According to rev-vdW-DF2, Zn(C₂H₅)F(ads) → ZnF(ads) + C₂H₅(ads) on Pt(111) (remark: the saddle is mainly another motion than the bond's breaking) has a transition-state Zn–C bond length for the bond being broken of 2.03 Å, a ν_imag of the transition state (magnitude, slab frozen) of 69 1/cm, a q_ads(TS), net Bader charge of 0.11 e and a change in forward activation energy on including zero-point energy of -0.02 eV.